V_Ge in Ge (at the measured lattice, charge -2, spin 1, about C3v symmetry, nucleus: Ge with 4 Ge at 2.45 to 2.47 Å, 4.27 Å from the atom with the most spin, mean of 6 alike) was studied in HSE06 (remark: the ground state is unsure; probably depends on the cell's size; sensitive to the k-mesh; the isotropic part lacks core polarization), where its isotropic ⁷³Ge hyperfine coupling a equals -3.55 MHz and its axial ⁷³Ge hyperfine coupling b (A∥ = a + 2b) equals -1.10 MHz.
The (B_Ge + V_Si) complex in zinc-blende SiGe (space group F-43m, cubic) (an ordered alloy, charge 0, spin 1/2, about Cs symmetry, nucleus: Ge with 3 Si at 2.41 to 2.48 Å, 3.69 Å from the atom with the most spin, mean of 2 alike) was studied in PBEsol on HSE06 geometries (remark: rough, as it's sensitive to the k-mesh; the isotropic part lacks core polarization), where its isotropic ⁷³Ge hyperfine coupling a equals -32.1 MHz and its axial ⁷³Ge hyperfine coupling b (A∥ = a + 2b) equals -1.98 MHz.